Crystal; System; Method; Remark; θ_tilt of the chains (vs surface normal) [degrees]
Mo(110) (clean surface); ordered monolayer of the alkyne C10H18 (R-C≡CH → RCC* + ½ H2, R = octyl), packing density 3.58 molecules/nm², 1 per supercell; rev-vdW-DF2; "this kind of calculation missed its lab check; such tilts were far too large"; 50
bare Ag(111); ordered monolayer of the thiol C10H5F17S (R-SH → RS* + ½ H2, R = 1H,1H,2H,2H-perfluorodecyl), 3.47 molecules per nm², 1 per cell; rev-vdW-DF2; "this kind of calculation missed its lab check; without the metal adatoms that real thiolates bind; such tilts were far too large"; 35
bare Cu(111); ordered monolayer of the phosphonic acid C18H39O3P (R-PO(OH)2 → RPO3* + H2, R = octadecyl), 3.64 molecules per nm², 1 per cell; rev-vdW-DF2; "this kind of calculation missed its lab check; such tilts were far too large"; 51
bare Ru(0001); ordered monolayer of the thiol C11H22S (R-SH → RS* + ½ H2, R = undec-10-enyl), 3.97 molecules per nm², 1 per cell; rev-vdW-DF2; "this kind of calculation missed its lab check; such tilts were far too large"; 49
pristine (111) face of Cu₂O; ordered monolayer of the phosphonic acid C11H25O3P (R-PO(OH)2 → RPO3H* + H*, R = undecyl, H* on a surface anion), packing density 3.23 molecules/nm², 1 per supercell; rev-vdW-DF2; "this kind of calculation missed its lab check; such tilts were far too large; a non-stoichiometric surface may be more stable; includes a rearrangement of the surface"; 52
alpha-phase Al₂O₃ with a clean exposed (0001) plane; ordered monolayer of the alcohol C18H38O (R-OH → RO* + H*, R = octadecyl, H* on a surface anion), packing density 2.56 molecules/nm², 1 per supercell; rev-vdW-DF2; "this kind of calculation missed its lab check; such tilts were far too large"; 63
Ta(110) (clean surface); ordered monolayer of the carboxylic acid C19H38O2 (R-COOH → RCOO* + ½ H2, R = octadecyl), packing density 4.35 molecules/nm², 1 per supercell; rev-vdW-DF2; "this kind of calculation missed its lab check; such tilts were far too large; a carboxylate has bent over, and binds through its carbon too"; 37
clean (1̄11) surface of monoclinic ZrO₂; ordered monolayer of the phosphonic acid C11H25O3P (R-PO(OH)2 → RPO3H* + H*, R = undecyl, H* on a surface anion), packing density 2.25 molecules/nm², 1 per supercell; rev-vdW-DF2; "this kind of calculation missed its lab check; such tilts were far too large; protons moved, so the layer isn't quite the equation's product"; 68
pristine (100) face of TiN; ordered monolayer of the alkyne C6H10 (R-C≡CH → RCC* + ½ H2, R = butyl), packing density 3.74 molecules/nm², 1 per supercell; rev-vdW-DF2; "this kind of calculation missed its lab check; such tilts were far too large"; 124
clean anatase TiO₂(101) surface; ordered monolayer of the carboxylic acid C12H24O2 (R-COOH → RCOO* + H*, R = undecyl, H* on a surface anion), packing density 2.58 molecules/nm², 1 per supercell; rev-vdW-DF2; "this kind of calculation missed its lab check; such tilts were far too large"; 63
clean (001) surface of monoclinic WO₃; ordered monolayer of the phosphonic acid C10H6F17O3P (R-PO(OH)2 → RPO3H* + H*, R = 1H,1H,2H,2H-perfluorodecyl, H* on a surface anion), packing density 1.84 molecules/nm², 1 per supercell; rev-vdW-DF2; "this kind of calculation missed its lab check; such tilts were far too large; protons moved, so the layer isn't quite the equation's product"; 65
β-Si₃N₄(0001) substrate with 6.0 OH sites/nm² and 6.0 NH sites/nm²; ordered monolayer of the silanetriol C8H20O3Si (O-H* + R-Si(OH)3 → O-Si(OH)2R* + H2O, R = octyl), packing density 2 molecules/nm², 1 per supercell; rev-vdW-DF2; "this kind of calculation missed its lab check; such tilts were far too large; the silanes aren't cross-linked"; 71
Ir(111) (clean surface); ordered monolayer of the thiol C8H18S (R-SH → RS* + ½ H2, R = octyl), packing density 3.93 molecules/nm², 1 per supercell; rev-vdW-DF2; "this kind of calculation missed its lab check; such tilts were far too large"; 47
clean (001) surface of monoclinic HfO₂; ordered monolayer of the thiol C8H18S (R-SH → RS* + H*, R = octyl, H* on a surface anion), packing density 3.79 molecules/nm², 1 per supercell; rev-vdW-DF2; "this kind of calculation missed its lab check; such tilts were far too large"; 49
Co(0001) (clean surface); ordered monolayer of the amine C4H11N (R-NH2 → RNH2*, R = butyl), packing density 3.81 molecules/nm², 1 per supercell; rev-vdW-DF2; "this kind of calculation missed its lab check; such tilts were far too large"; 58
W(110) (clean surface); ordered monolayer of the thiol C6H5F9S (R-SH → RS* + ½ H2, R = 1H,1H,2H,2H-perfluorohexyl), packing density 3.54 molecules/nm², 1 per supercell; rev-vdW-DF2; "this kind of calculation missed its lab check; such tilts were far too large"; 38